Formula; Symmetry; Case; Theory; Result
Hf3C2N(110) slab; I4/mmm; 9.1 Å thick; PET-OMat-S (machine-learned potential); surface energy 1.50 J/m²
antifluorite Li2Te; Fm-3m; (110) surface, 11.5 Å film; SevenNet-0 (machine-learned potential); surface energy 0.32 J/m²
TaMoCuAl5; P4/mmm; Ge_Al (next to 6 Al, 2 Cu, 2 Mo and 2 Ta), 1 out of 20; PBEsol; density of states within about 0.4 eV of the Fermi level 0.310 states/eV per atom
2H-SiC; P63mc; (11-20) surface, 12.3 Å film, hydrogen-capped; PBEsol; surface energy relative to the bulk and H2 molecules 0.015 J/m²